With rev-vdW-DF2, we obtain for Cu2ZrTe3 (P21/m) a mean distance from the Zr site to its 10 nearest neighbours of 2.946 Å.
With r2SCAN, we obtain for ZrNb2Si3Ge3 (C2) a mean distance from the Zr site to its 10 nearest neighbours of 2.802 Å.